At the GGA-PBEsol level, S2Se3SnTeZn5 (Cm) shows a V/N of 20.3 Å³ per atom.
At the HSE level, thallous nitrite (P3121) (+1.2% isotropic strain within the (0001) plane) shows a V/N of 17.7 Å³ per atom.
According to GGA-PBEsol, Cu2HgSeSiTe3 (P1) has a V/N of 26.1 Å³ per atom.
At the MACE-MPA-0 (machine-learned potential) level, CaMgSe4Zn2 (Pm) shows a V/N of 27.3 Å³ per atom.